Computed values

HSE06 hybrid DFT predicts that the Be–Al complex (Be(C)–Al(C)) in diamond (C) (charge +1, spin 1, about C3v symmetry, nucleus: C with 4 C at 1.52 to 1.55 Å, 1.52 Å from the atom with the most spin, mean of 6 alike) has a principal ¹³C hyperfine value (smallest in size) of 0.92 MHz, a principal ¹³C hyperfine value (middle in size) of -4.29 MHz, a principal ¹³C hyperfine value (largest in size) of -5.28 MHz and a core-polarization part of the isotropic ¹³C hyperfine coupling of -1.46 MHz. HSE06 hybrid DFT predicts that a substitutional Be impurity at the Si site (Be(Si)) in 4H-SiC in P6₃mc (4H polytype, charge -1, spin 1/2, on the hexagonal site of Si, about Cs symmetry, nucleus: C with 1 Be at 1.83 Å and 3 Si at 1.84 to 1.85 Å, 3.23 Å from the atom with the most spin) has a principal ¹³C hyperfine value (smallest in size) of 3.83 MHz, a principal ¹³C hyperfine value (middle in size) of 4.28 MHz, a principal ¹³C hyperfine value (largest in size) of 14.4 MHz and a core-polarization part of the isotropic ¹³C hyperfine coupling of -3.44 MHz.